| Crystal | Case | Method | Remark | Mean energy of the lowest majority-spin Mo d level in the conduction band above the valence band edge [eV] | Bottom edge of the lowest Mo d level (majority spin) in the CB relative to the VBM [eV] | Maximum energy of the lowest majority-spin Mo d-like conduction-band resonance above E_VBM [eV] | Fractional occupation of the lowest-energy majority-spin Mo d level in the CB [%] | Percentage of the lowest majority-spin Mo d level in the conduction band residing on Mo [%] |
|---|---|---|---|---|---|---|---|---|
| MgZnO2:Mo (space group Pmc2₁) with Mo substituting 6.25% of Mg, [Mo_Mg] = 1.3×10²¹ cm⁻³ | ordered alloy, periodic array of neutral dopants, at the undoped r2SCAN lattice, site symmetry 1, no spin-orbit coupling | LAK on r2SCAN geometries | not checked against measurements; another form is close in energy, and other methods may prefer it | 4.13 | 4.12 | 4.15 | 0.0 | 68 |